Calculated properties

When BaSr (I41/amd) is calculated with r²SCAN-L, the density of states within about 0.2 eV of the Fermi energy is 1.194 states/eV per atom. When SrLaNiO4(100) surface (I4mm) (t_film = 9.5 Å) is calculated with optPBE-vdW, the density of states within about 0.2 eV of the Fermi energy is 0.288 states/eV per atom and the largest single-site spin moment (m_max) is 0.950 μB. We ran HSE06 on ZrTaAlC(10-10) surface (P63mc) (t_film = 8.2 Å) and found that its density of states within about 0.2 eV of the Fermi energy is 0.403 states/eV per atom. When the (001) surface of RuPt2 (I4/mmm) (5.8 Å film) is calculated with HSE06 (remark: doubtful), the density of states within about 0.2 eV of the Fermi energy is 0.852 states/eV per atom. We ran HSE06 on a thin film exposing the (10-10) face of La3RuIn (≈13-Å-thick layer with the outermost La substituted by Sc, indices in the ordered crystal's lattice basis) and found that its density of states within about 0.2 eV of the Fermi energy is 0.549 states/eV per atom. When TiV3 (P4/nmm) is calculated with OFR2, the density of states within about 0.2 eV of the Fermi energy is 1.739 states/eV per atom. We ran GAM on CoSn2(100) surface (I4/mcm) (t_film = 9.4 Å) and found that its density of states within about 0.2 eV of the Fermi energy is 0.755 states/eV per atom. When the (100) surface of SrRh2Sn2 (P4/nmm) (9.0 Å film) is calculated with LDA, the density of states within about 0.2 eV of the Fermi energy is 0.631 states/eV per atom. We ran HSE12s on WTaAs3(100) surface (C2/m) (t_film = 5.5 Å) and found that its density of states within about 0.2 eV of the Fermi energy is 0.573 states/eV per atom. We ran HSE12s on ScCoGe(10-10) surface (P-62m) (t_film = 22.0 Å) and found that its density of states within about 0.2 eV of the Fermi energy is 0.320 states/eV per atom. We ran r2SCAN on the (101) surface of ScNi2Cu4 (I4/mmm) (11.2 Å film) and found that its density of states within about 0.2 eV of the Fermi energy is 0.602 states/eV per atom. When Sr2NiCu(11-20) surface (R3m) (t_film = 4.2 Å) is calculated with HSE06, the density of states within about 0.2 eV of the Fermi energy is 0.627 states/eV per atom. When Sc3Pt2 (P-3m1) is calculated with LDA, the density of states within about 0.2 eV of the Fermi energy is 0.554 states/eV per atom. We ran PBEsol on a (110) film of Ta2S3 (about 11 Å thick) and found that its density of states within about 0.2 eV of the Fermi energy is 0.420 states/eV per atom. We ran r2SCAN on In3Al2P5(010) surface (C2/m) (t_film = 5.6 Å) and found that its density of states within about 0.2 eV of the Fermi energy is 0.444 states/eV per atom. When Cu2SiSe4(101) surface (I-42m) (t_film = 18.9 Å) is calculated with r²SCAN+SOC, the density of states within about 0.2 eV of the Fermi energy is 0.736 states/eV per atom.